Simulation summary

| Crystal | Symmetry | System | Method | Remark | Result |
|---|---|---|---|---|---|
| orthorhombic CuRu2W | Pmmm | - | HSE06 hybrid DFT | - | electronic DOS in a window of about ±0.2 eV centered on the Fermi energy 0.314 states/eV per atom; mean carrier speed at the Fermi energy 5.609 10⁵ m/s; polycrystalline shear modulus in the Voigt-Reuss-Hill approximation 126.4 GPa; polycrystalline Young's modulus (Hill) 330.0 GPa; Poisson's ratio (Hill) 0.305; longitudinal wave speed cL in a polycrystal 5.738 km s⁻¹ |
| BeAg2TiS4 | I-42m | - | MS1 | - | calculated band gap 1.15 eV |
| W2Al | P-3m1 | - | EAM (force field) | - | minimum optical phonon frequency ω_min at the Γ point (imaginary modes negative) 118.5 cm⁻¹ |
| rhombohedral zirconium(IV) sulfide | R-3m | (0001)-plane biaxial strain: +2%, cell clamped out of plane | PBE0 | - | calculated smallest direct gap 3.021 eV |
| monoclinic Ag4Ca2Ba2As3P | Cm | - | DFT (PBEsol) | - | transverse sound velocity vt of the polycrystalline aggregate 2.367 km s⁻¹; Debye temperature ΘD from the average sound velocity 273.1 K |
| Hg2Pd3 | C2/m | on the lattice of Hg2Ag3 | BEEF-vdW | - | electronic DOS in a window of about ±0.2 eV centered on the Fermi energy 0.489 states/eV per atom |
| tetragonal NiPt2Fe | P4/mmm | (001)-plane biaxial strain: +1%, cell clamped out of plane | HSE03 | - | electronic DOS in a window of about ±0.2 eV centered on the Fermi energy 0.306 states/eV per atom; spin polarisation in the vicinity of the Fermi level -46.53 %; maximum atom-resolved spin moment 3.757 μB; E(ε) − E(0) 3.876 meV atom⁻¹; average in-plane stress (tensile positive) 4.453 GPa |
| triclinic Ga4Se2Te3S | P1 | - | r2SCAN meta-GGA | - | volume 28.4 Å3/atom |
| trigonal Sn2CuNiCo | P3m1 | (11-20)-plane biaxial strain: -2% | r2SCAN meta-GGA | without LO-TO splitting | highest optical phonon frequency at Γ 278 cm⁻¹ |
| Na2ZrCl6 | R-3 | - | rVV10 | - | minimum optical phonon frequency ω_min at the Γ point (imaginary modes negative) 41.86 cm⁻¹ |
| tetragonal Ga2SbBi | P-4m2 | - | PET-OMAD-S (machine-learned potential) | - | B0 43 GPa |
| Li2BaSrSb2 | P-4m2 | - | SevenNet-l3i5 (machine-learned potential) | - | heat of formation -0.80 eV atom⁻¹ |